* bare β-Ga2O3(010), surface Ga atom (bonded to 3 O, and to N of the adsorbate; 0.2 Å below the adsorbate-free surface's top heavy atom; one of 2 alike) beside the adsorbed product of the step Hf(NMe2)4 → Hf(NMe2)3* + NMe2*, coverage 0.73 per nm²: HSE06 ΔSCF on r2SCAN+rVV10 geometries (remark: its lab check passed, but had no case like this; the surface is metastable, as it has a lower form; the product may have lower forms) core-level Ga 2p3/2 binding-energy shift (relative to the substrate's own line) 0.10 eV